DFT results

| Formula | Space group | Method | CBM effective mass [m0] |
|---|---|---|---|
| Zn2GeO4 | Pbam | r2SCAN meta-GGA | 0.24 |
| WSnCu6Se8 | F-43m | r2SCAN meta-GGA | 0.14 |
| chalcopyrite AlAgSe2 | - | r²SCAN+rVV10 | 0.17 |
| AuCu3I4 | P-43m | r²SCAN+D4 | 0.17 |
| WS4 | Cm | r²SCAN+D4 | 0.47 |
| ordered GaSe0.5S0.5 | Pnma | r²SCAN+D4 | 0.49 |
| SrNaAs | Pnma | r2SCAN meta-GGA | 0.44 |
| FeO2 | Ima2 | r2SCAN meta-GGA | 1.74 |
| SnCsSe3 | P-1 | r²SCAN+rVV10 | 0.61 |
| Pb2OSe | Pmmn | r²SCAN+rVV10 | 0.76 |
| vacancy-ordered double perovskite Cs2TeI6 | - | r²SCAN+rVV10 | 0.29 |
| SnAsI | Pnma | r2SCAN meta-GGA | 0.33 |